Computed values

## monoclinic HfO2 (P21/c), N on O's site next to Sr on Hf's site, charge -1, on the O site with 3 Hf at 2.04 to 2.14 Å, atom: Sr with 6 O at 2.27 to 2.64 Å and 1 N at 2.68 Å, part of the defect
PBEsol ΔSCF on r2SCAN geometries results
remark: such values missed their lab check, which had only other elements
Sr 3d BE shift referenced to the strontium-on-hafnium defect with charge -2: 1.25 eV

## monoclinic zirconium dioxide (P21/c), Al-Sr pair (Al_Zr–Sr_Zr), charge -3, atom: Sr with 7 O at 2.30 to 2.57 Å, part of the defect
r2SCAN ΔSCF results
remark: such values missed their lab check, which had only other elements
Sr 3d BE shift referenced to the strontium-on-zirconium defect with charge -2: 0.22 eV
initial-state contribution to the Sr 3d core-level shift relative to substitutional Sr on the Zr site in charge state -2: 0.19 eV
Sr 3d XPS shift due to final-state effects (referenced to strontium substituting for zirconium in the -2 charge state): 0.03 eV